Calculated properties

Zn3Be9As4Te6 (C222) by HSE06 -> V/N 19.9 A^3/atom
ZnCdF4 (I41/a) by r²SCAN -> V/N 12.3 A^3/atom